Calculated properties

r²SCAN gives Li$_2$Tl [Cmcm] an interband ε2 (0.5 eV) of 29, an interband ε2 (0.75 eV) of 27, an interband ε2 (1 eV) of 22, an interband ε2 (1.25 eV) of 15, an interband ε2 (1.5 eV) of 19 and an interband ε2 (2 eV) of 12.
r²SCAN gives NbBeSi [Pnma] an interband ε2 (3 eV) of 15 and an interband ε2 (5 eV) of 13.
r²SCAN predicts that Zr$_3$CuAl$_3$Ge$_2$ [P$\bar{6}$2m] has an interband ε2 (3 eV) of 18 and an interband ε2 (5 eV) of 11.
r²SCAN gives MgCu2-type CeNi$_2$ an interband ε2 (0.5 eV) of 68, an interband ε2 (0.75 eV) of 82, an interband ε2 (1 eV) of 76, an interband ε2 (1.25 eV) of 35, an interband ε2 (1.5 eV) of 31 and an interband ε2 (2 eV) of 38.
r²SCAN predicts that V$_2$WAl [P4/mmm] has an interband ε2 (3 eV) of 18 and an interband ε2 (5 eV) of 13.
r²SCAN gives SmMgGa [P-62m] an interband ε2 (0.5 eV) of 22, an interband ε2 (0.75 eV) of 38, an interband ε2 (1 eV) of 44, an interband ε2 (1.25 eV) of 41, an interband ε2 (1.5 eV) of 31 and an interband ε2 (2 eV) of 27.
r²SCAN predicts that LaAg$_2$ [Cmcm] has an interband ε2 (3 eV) of 7.3 and an interband ε2 (5 eV) of 6.4.
r²SCAN gives HfRh$_5$Ga$_4$ [P4/mmm] an interband ε2 (3 eV) of 13 and an interband ε2 (5 eV) of 7.0.
r²SCAN gives Ba8RhPt2In [P2/m] an interband ε2 (3 eV) of 5.5 and an interband ε2 (5 eV) of 3.1.
r²SCAN gives Ca$_3$Ag$_2$Ga$_9$ [Immm] an interband ε2 (0.5 eV) of 59, an interband ε2 (0.75 eV) of 49, an interband ε2 (1 eV) of 33, an interband ε2 (1.25 eV) of 28, an interband ε2 (1.5 eV) of 32 and an interband ε2 (2 eV) of 34.
r²SCAN predicts that Ba$_2$CuIn$_7$ [P$\bar{4}$m2] has an interband ε2 (0.5 eV) of 62, an interband ε2 (0.75 eV) of 24, an interband ε2 (1 eV) of 21, an interband ε2 (1.25 eV) of 21, an interband ε2 (1.5 eV) of 27 and an interband ε2 (2 eV) of 21.
r²SCAN predicts that La4YC10 [Fmmm] has an interband ε2 (3 eV) of 1.4 and an interband ε2 (5 eV) of 2.0.